Calculated properties

ZrVO4 (C2/m), F dopant on an O site (F(O)) (site 2 of 4), 12.5% F | TM | total magnetization of the cell 3 Bohr magnetons | maximum local spin moment 1.777 Bohr magnetons
ZrTe (P-6m2), Mn substituting for Zr, 1 in 18 | HSE12 | total magnetization of the cell 4.248 Bohr magnetons | maximum local spin moment 4.557 Bohr magnetons